We ran PET-OMat-S (machine-learned potential) on Pt3Ni3Zr2Hf4Ge6 (Pmm2, #25) and found that its energy of formation is -0.9 eV per atom.

We ran SCAN on HfSn5C6 (hafnium tin carbide) (P31m, #157) (remark: doubtful: it includes the strain energy of another functional's geometry) and found that its energy of formation is 0.6 eV per atom.

We ran rev-vdW-DF2 on a sheet of SnGeSeTe (Pm) (1 layer) and found that its energy of formation is -0.2 eV per atom.

We ran PBE+D3(BJ) on WMo2S6 (tungsten molybdenum sulfide) (Cm, #8) and found that its energy of formation is -1.0 eV per atom.

When a 2D sheet of TaSnSe4 (tantalum tin selenide) (P2/m, #10) (1 layer) is calculated with PET-OMat-S (machine-learned potential) (remark: doubtful: it includes the strain energy of another functional's geometry), the energy of formation is -0.6 eV per atom.

When barium tellurite (P21/m, #11) is calculated with r2SCAN (remark: doubtful: it includes the strain energy of another functional's geometry), the energy of formation is -2.1 eV per atom.

When TiTaNbAl9 (Cm) is calculated with SevenNet-0 (machine-learned potential), the energy of formation is -0.4 eV per atom.

We ran LDA on Y2BiO2 (yttrium bismuth oxide) (I4/mmm, #139) (remark: doubtful: it includes the strain energy of another functional's geometry) and found that its energy of formation is -3.0 eV per atom.